Calculated properties

Crystal	Case	Method	Remark	s-projected atomic spin population (PAW sphere) [electrons]	on-site p spin magnetisation within the PAW radius [electrons]
amorphous InGaZnO4 of low density (5.53 g/cm³)	O atom (neighbours Zn at 2.01 Å (which has 5 O), Zn at 2.05 Å (4 O), In at 2.16 Å (5 O), In at 2.16 Å (4 O); 3.52 Å from the defect) at an O vacancy (charge +1; the missing O was bonded to 3 In and 1 Zn; nearest metals In at 1.9 Å, Zn at 2.2 Å, In at 2.5 Å, In at 2.8 Å and In at 2.9 Å)	LAK on r2SCAN geometries	a learned potential made the glass; this form is never the stable one in HSE06	0.009	0.068